DFT results

crystal & symmetry & system & functional & result \\
\hline
NaO3 & Pcca & - & r2SCAN+rVV10 & maximum magnetic moment on an individual atom 0.30 μB; saturation magnetisation μ_0M_s 0.00 T; energy advantage of parallel spin alignment over the best alternative arrangement -1 meV per magnetic atom \\
Ag1 Al1 O4 Si1 & R3c & - & HSE & calculated min. direct gap 4.21 eV; calculated energy gap including spin-orbit interaction 4.14 eV; D$_{calc}$ 2.95 g/cc; formation energy with respect to competing phases 10 meV/atom \\
lanthanum copper rhodium oxide (LaCu$_{3}$Rh$_{4}$O$_{12}$) & Im-3 & - & r²SCAN & D$_{calc}$ 7.50 g/cc; cohesive energy 4.84 eV atom⁻¹ \\
germanium(II) selenide (GeSe) & P2$_{1}$3 & - & r²SCAN & magnetic moment per atom 0.0 μB per atom \\
(001)-oriented Bi1 Cu2 S2 Sb1 Se2 surface & Pmn2$_{1}$ & - & r2SCAN+D4 & specific surface energy 0.3 J/m^2 \\
Mo16 O87 Se1 V16 & Cm & - & HSE & calculated band-gap energy 1.3 eV \\
strontium iridium indium germanide (SrIr$_{4}$In$_{2}$Ge$_{4}$) & I-42m & - & the study of doping limits (r2SCAN, against HSE06's band edges) & p-type Fermi level limit above E$_{v}$ -0.41 eV \\
RbBa11Th4Au24Zn8 & P6/mmm & - & r²SCAN & E$_{f}$ -0.7 eV atom⁻¹ \\
PtWO4 & P-1 & - & r2SCAN+U & E$_{f}$ -1.5 eV atom⁻¹ \\
Ni$_{5}$Pt$_{3}$ intermetallic & Immm & - & r²SCAN & maximum magnetic moment on an individual atom 0.93 μB; saturation magnetisation μ_0M_s 0.62 T; absolute spin polarisation at the Fermi level 79 %; energy advantage of parallel spin alignment over the best alternative arrangement 43 meV per magnetic atom \\
C51 O1 & R3 & - & HSEsol & E$_{f}$ 0.1 eV atom⁻¹ \\
Ni3ZnSi4As & C2/c & - & r²SCAN & E$_{f}$ -0.3 eV atom⁻¹ \\
As2 Ca1 O6 & P-31m & - & HSEsol & calculated band-gap energy 6.0 eV \\
KLi2AgP2O7 & C2/c & - & r2SCAN+rVV10 & D$_{calc}$ 3.32 g/cc; formation energy with respect to competing phases 26 meV/atom; cohesive energy 4.89 eV atom⁻¹ \\
magnesium nickel oxide (Mg$_{10}$Ni$_{3}$O$_{16}$) & C2/m & Cu at an interstitial site (Cu$_{\mathrm{i}}$) & r²SCAN & interstitial copper binding energy 1.06 eV; relaxation volume of one Cu interstitial 2.6 Å^3; Δμ$_{tot}$ of the cell upon incorporation of a single Cu atom 1 μB \\
Al1 F32 Ga6 In8 Mo1 & P2/m & - & r2SCANh & volume per atom 16 Å3/atom \\
As2 Ba1 Si1 & I-42d & - & HSE & E$_{f}$ -0.7 eV atom⁻¹ \\
calcium titanium oxide (CaTi$_{2}$O$_{5}$) & P1 & start: r²SCAN & GW (G₀W₀@r2SCAN) & calculated band-gap energy 3.6 eV \\
lutetium copper zirconium nitride (Lu$_{5}$Cu$_{4}$Zr$_{10}$N$_{20}$) & C2/m & - & r²SCAN & volume per atom 14 Å3/atom \\
Li3B8N8 & C2/m & - & r2SCAN+rVV10 & D$_{calc}$ 2.11 g/cc; cohesive energy 6.11 eV atom⁻¹; electronic density of states at the Fermi level N(E$_{F}$) 0.058 per eV per atom \\
Al2 S2 Si1 & R3m & - & r2SCAN+D4 & calculated min. direct gap 1.79 eV \\
chalcopyrite BeSnP$_{2}$ & - & - & r2SCAN+rVV10 & D$_{calc}$ 4.00 g/cc; formation energy with respect to competing phases 0 meV/atom; cohesive energy 3.91 eV atom⁻¹ \\
Cu1 Ge4 Hf3 Sc1 Se12 & P2$_{1}$ & scheme: MBD-FI, parts: layers & HSE06+TS (on r2SCAN+D4's structures) & HSE06 exfoliation energy E$_{exf}$ with TS dispersion correction 38.0 meV/Å² \\
(010)-oriented β'-Mo$_{9}$O$_{26}$ surface & - & - & r2SCAN+U & energy change upon H$_{2}$O adsorption on a metal or metalloid ion -0.78 eV; energy change upon CO adsorption on a metal or metalloid ion -0.34 eV; CO adsorption energy minus H$_{2}$O adsorption energy on a metal/metalloid cation 0.44 eV \\
lithium zirconium oxide (Li$_{6}$Zr$_{2}$O$_{7}$) & C2/c & O vacancy defect (VO) & the study of a defect (r2SCAN, against HSE06's band edges) & mid-gap defect formation enthalpy ΔH$_{f}$(V_O) under extreme oxygen-poor growth conditions -1.32 eV \\
Mg5 O4 Te1 & Cmcm & - & r²SCAN & volume per atom 15 Å3/atom \\
ordered TiRu$_{2}$Sn$_{0.5}$Ge$_{0.5}$ & I4$_{1}$/amd & - & the study of doping limits (r2SCAN, against HSE06's band edges) & p-type Fermi level limit above E$_{v}$ -1.82 eV; E$_{CBM}$ − E$_{pin}$ for n-type doping 0.31 eV \\
NaHfAu$_{2}$ intermetallic & P4/nmm & - & r²SCAN & magnetic moment per atom 0.0 μB per atom \\
Ti3Au2B4 & P-3m1 & - & r²SCAN & smallest principal value of the plasma frequency tensor 2.46 eV; intraband plasma frequency maximised over crystal directions 2.96 eV; plasma energy along the a direction 2.96 eV; b-axis plasma frequency 2.96 eV; intraband plasma frequency for c-axis polarisation 2.46 eV; RMS Fermi velocity v$_{F}$,rms 3.19 10⁵ m/s \\
Co$_{2}$TaAl intermetallic & P4/mmm & - & r²SCAN & mean E$_{vac}$ for a set of vacancies 2.01 eV \\
Zn3GeTe5 & P1 & neutral Ge vacancy, Ge-rich & r2SCAN+rVV10 & E$_{form}$ 2.0 eV \\
ordered MgSn$_{0.5}$Si$_{0.5}$N$_{2}$ & I-42m & - & r²SCAN & bulk modulus B$_{0}$ 164 GPa \\